Computed values

At the r2SCAN level, the (100) surface of ZrSi2 (space group Cmcm) (C49 structure, axes c < a < b, 16.6 Å slab, relaxed in the 1×1 cell, a cut that shares one atomic plane's atoms between the two sides, with 1 Zr and 1 Si per cell outermost on one side and 1 Zr and 3 Si per cell on the other, on the side cut with 1 Zr and 1 Si per cell outermost, for the outermost Si atom) (remark: r2SCAN probably overstates the clean faces' magnetism) shows an outward displacement from the bulk site of -0.04 Å, a lateral displacement from the bulk site of 1.85 Å, a Bader charge of -0.56 e, a shortest Si-Si distance of 2.265 Å and an atomic magnetic moment of 0.00 μB. At the rev-vdW-DF2 level, the band of the rock of NH2 bonded to Si (5 modes per cell) at the reacting site before the step N-H* + Hf(NEtMe)4 → N-Hf(NEtMe)3* + HNEtMe on β-Si3N4(0001) (NH2: 6.0 nm⁻², NH: 6.0 nm⁻²) (1.5 nm² cell) (remark: not checked against measurements) shows an infrared intensity (per cell, field normal to the surface) of 6.0 km/mol. At the HSE06 level, the Al-vacancy pair (Al_C–V_C) in cubic diamond (carbon) (charge -1, spin 1, about D3d symmetry, nucleus: C with 4 C at 1.53 to 1.55 Å, 2.45 Å from the atom with the most spin, mean of 12 alike) shows an isotropic ¹³C hyperfine coupling a of 4.92 MHz, an axial ¹³C hyperfine coupling b (A∥ = a + 2b) of 1.27 MHz, a net spin on the atom (in its Voronoi cell) of 0.017 electrons, a net s spin on the atom (in its PAW sphere) of 0.002 electrons and a net p spin on the atom (in its PAW sphere) of 0.012 electrons. At the HSE06 level, O-vacancy defect near the interface of an amorphous HfO2 film on amorphous SiO2 (model #2) (2.6 Å into the amorphous HfO2 from interface 1, total charge 0, reaction: the O vacancy + H2 → 2 H on its cations) (remark: one path at one site in one model; the products have a lower arrangement; not checked against measurements) shows an energy of the final state relative to the neutral site alone and H2 in the gas of -1.16 eV. According to r2SCAN with a full core hole, an O atom (neighbours Ga at 1.83 Å (which has 4 O), Ga at 1.85 Å (4 O), In at 2.24 Å (5 O); 2.34 Å from the defect) at an O vacancy (charge +2; the missing O was bonded to 2 Ga and 1 Zn; nearest metals Ga at 2.1 Å, Ga at 2.4 Å, Ga at 2.8 Å, Ga at 3.0 Å and Zn at 3.2 Å) in amorphous oxide with a metal composition of In:Ga:Zn = 1:4:1 (1 eV broadening, energy scale calibrated to ZnO's measured peak) (remark: such values missed their lab check; a learned potential made the glass) has an onset of the O K-edge absorption (where the cross-section reaches 0.25 Mb) of 532.40 eV, a centroid of the O K-edge absorption (over 528 to 548 eV) of 538.33 eV, a peak energy of the O K-edge absorption (1st of 2 peaks) of 533.6 eV and a peak energy of the O K-edge absorption (2nd of 2 peaks) of 537.8 eV. According to r2SCAN, an O atom (bonded to 3 In; 3.99 Å from the defect) at interstitial H (charge +1; as a hydroxyl; nearest metals Ga at 2.4 Å, In at 2.8 Å, Ga at 2.8 Å, In at 3.0 Å and Ga at 3.1 Å) in amorphous In-Ga-O with In:Ga = 1:2 (remark: such values missed their lab check; a learned potential made the glass) has a quadrupole coupling C_Q of ¹⁷O of 5.50 MHz and a field-gradient asymmetry η of 0.62. According to HSE06 on r2SCAN+rVV10 geometries, BaTiO3 in the perovskite structure with 4 Sr and 4 Hf substituting for Ba and Ti, respectively, per 8 f.u. (one quasi-random cell, stress-free, space group P1) (remark: not checked against measurements) has a calculated band gap of 4.19 eV. According to HSE06-D3(BJ)//r2SCAN+rVV10, the reaction SiH3* → SiH2* + H* (decomposition of an adsorbed fragment; the group's H moves to a surface In atom that is two bonds from its site, and its Si atom bonds to a surface As atom that is bonded to its site) at two bonded surface atoms (In-SiH3 and As-H) on otherwise adsorbate-free InAs(110) surface (1.57 nm² cell) (remark: r2SCAN+rVV10 missed its lab check on barriers) has an activation barrier of 1.59 eV and a reverse barrier of 0.70 eV. At the HSE06 level, a single Si vacancy in the near-interface region of Si4O5N2 on (001)-oriented Si (3.3 Å into the Si from interface 2, at a site bonded to 4 Si) (remark: one site in one model; includes a wider rearrangement of the stack; the carrier is trapped on other atoms nearby; its rebonding leaves an atom further out short of a bond; not converged with the cell's size; a broken-symmetry spin state; this method missed its lab check) shows an effective correlation energy U (charge +1) of 0.54 eV, an effective correlation energy U (charge 0) of 0.80 eV and an effective correlation energy U (charge -1) of -0.02 eV. At the LAK on r2SCAN geometries level, an O atom (bonded to 3 Ga at 1.87 to 1.93 Å) in amorphous Ga-Zn-O with Ga:Zn = 5:1 (defect-free, quenched sample 3) (remark: such values missed their lab check; a learned potential made the glass) shows a quadrupole coupling C_Q of ¹⁷O of 5.24 MHz. At the optB88-vdW//rev-vdW-DF2 level, the reaction TiCpCl3* → Ti(cyclo[CCHCHCHCH])Cl3* + H* on Al-terminated Al3Ti(110) precovered with 2.9 CH3CH(CH2)CH3 per nm² (1.4 nm² cell) (remark: the same calculation in rev-vdW-DF2 missed its lab check on clean surfaces' barriers; the program warned about an electronic state; the layer rearranges into a higher form than its reference, and a lower one may exist; the search may have missed a lower arrangement of the layer) shows an activation barrier from the adsorbed reactant of 1.27 eV. According to r2SCAN+rVV10, the band of the symmetric C-H stretch of CH3 bonded to C (one mode per cell) at the reacting site after the step O-H* + AlEt3 → O-AlEt2* + C2H6 on hydroxylated m-HfO2(-111) with 2.3 terminal and 2.3 bridging OH groups per nm² (1.3 nm² cell) (remark: the product may have lower forms) has a mean length of the stretching bonds of 1.098 Å and a Cartesian force constant between the bond's two atoms (along the bond) of 28.1 eV/Å². According to PBEsol on HSE06 geometries, a Si vacancy with added 2 H (charge -2; 2.2 Å into the 4H-SiC from the interface; nearest its centre are H at 0.8 Å, H at 0.8 Å and C at 1.8 Å) in a stack of 4H-SiC(11-20)/SiO2 interface structure (remark: atoms' shifts narrowly missed their lab check; one small model of the interface) has an initial-state Si 2p binding-energy shift caused by the defect (one atom 2.9 Å from the defect's centre, the highest in value of 3 sorts there) of -0.87 eV, an initial-state Si 2p binding-energy shift caused by the defect (one atom 3.0 Å from the defect's centre, the lower in value of 2 sorts there) of -1.11 eV, an initial-state Si 2p binding-energy shift caused by the defect (one atom 3.0 Å from the defect's centre, the higher in value of 2 sorts there) of -0.91 eV, an initial-state Si 2p binding-energy shift caused by the defect (one atom 3.1 Å from the defect's centre, the lower in value of 2 sorts there) of -1.23 eV, an initial-state Si 2p binding-energy shift caused by the defect (one atom 3.1 Å from the defect's centre, the higher in value of 2 sorts there) of -0.95 eV and an initial-state O 1s binding-energy shift caused by the defect (one atom 3.1 Å from the defect's centre) of -1.25 eV. According to r2SCAN+rVV10, Sr-doped m-ZrO2 (space group P21/c), 3.12 cat.% Sr, with 1.56% compensating and 1.56% uncompensated vacancies on the O sites (stress-free, one quasi-random Zr31SrO62 cell) (remark: not checked against measurements) has a calculated band gap (counting any defect levels) of 1.16 eV. At the r2SCAN level, Br solute atom in the [001]-tilt Σ5 (310) symmetric grain boundary of bcc Mo (one solute atom per 0.78 nm²) (remark: not checked against measurements) shows a free-surface segregation energy from a substitutional site in bulk Mo (negative if bound) (solute left where the cleavage finds it) of -6.40 eV. At the HSE06 level, Si on Ga's site with added H near the interface of Si3N4 on the polar faces of GaN (3.3 Å into the GaN from interface 1, the Ga face, (0001), of GaN against Si3N4) (remark: one site in one model; not checked against measurements) shows a binding energy (positive if bound) relative to a free H atom (charge 0 before and after) of 1.43 eV and a binding energy (positive if bound) relative to a free H atom (Fermi level at the CBM of GaN) of 1.25 eV. At the HSE06 (relaxed in HSE06) + transition-state theory with r2SCAN prefactors level, H_i in amorphous InGaZnO4 with a low mass density of 4.75 g/cm³ (168-atom sample no. 6) (remark: a learned potential made the glass; the activation energy is too high, to judge by measurements) shows a log10 of the diffusivity's Arrhenius prefactor in cm²/s (charge +1, 100 to 400 °C) of -1.9. According to PBE0-D3(BJ)//ωB97X-D3(BJ), the gas-phase conversion of SiHCl3 to PH2SiHCl2 via protonolysis by PH3 with release of HCl has a reaction enthalpy at 298 K of 63.9 kJ/mol. According to TASK on r2SCAN geometries, ZnO:V (P6₃mc) with [V] = 5.9×10²⁰ cm⁻³ (1.39% of Zn sites) (periodic array of neutral dopants, at the undoped r2SCAN lattice, no spin-orbit coupling) (remark: not checked against measurements) has a Fermi level above the conduction band edge of 0.769 eV. According to r2SCAN, GaN:Sn (P6₃mc) with [Sn] = 6.1×10²⁰ cm⁻³ (1.39% of N sites) (periodic array of neutral dopants, at the undoped r2SCAN lattice, no spin-orbit coupling) (remark: not checked against measurements) has a shift on doping of the lowest level into which the valence band edge splits (majority spin) of -0.059 eV, a spectral weight of the lowest level into which the valence band edge splits (majority spin) of 82 %, a shift on doping of the second-lowest level into which the valence band edge splits (majority spin) of 1.192 eV and a spectral weight of the second-lowest level into which the valence band edge splits (majority spin) of 8 %. At the r2SCAN+rVV10 level, P42/nmc-phase Hf0.5Zr0.5O2 with 12.5% Gd and 6.25% Si cation substitution, compensated by vacancies on 3.12% of the O sites (stress-free, one quasi-random Hf13Zr13Gd4Si2O62 cell) (remark: not checked against measurements; the tetragonal cell is distorted, and is tetragonal only on average) shows a Hill bulk modulus of 208 GPa and a Hill shear modulus of 69 GPa. At the TASK level, V_O with 2 Al replacing 2 adjacent Hf near the a-HfO2/a-InGaZnO4 interface (5.7 Å into the amorphous HfO2 from interface 1) (remark: one site in one model; the glass itself may hold the carrier; the defect moves or rebonds away from this site; includes a wider rearrangement of the stack; involves a charge at which the stack's own anions bond to each other; the same calculation in HSE06 missed its lab check) shows a transition level above valence band of amorphous InGaZnO4 (+4/+3) of 0.35 eV. At the ωB97X-D3(BJ) level, the vapor-phase conversion of RhH(CO)3 into RhH2F(CO)3 via HF oxidative addition shows a reaction entropy at 298 K and 1 bar of -138.1 J/(mol K) and a zero-point contribution to the reaction enthalpy of 7.1 kJ/mol. At the BEEF-vdW on rev-vdW-DF2 geometries level, an ordered monolayer of the thiol C12H26S (R-SH → RS* + ½ H2, R = dodecyl) on pristine Al(111) (4.15 molecules per nm², 2 per cell) (remark: this kind of calculation missed its lab check; such changes were mostly too negative; a thicker slab binds a little more weakly) shows a change in work function on coating of -0.76 eV.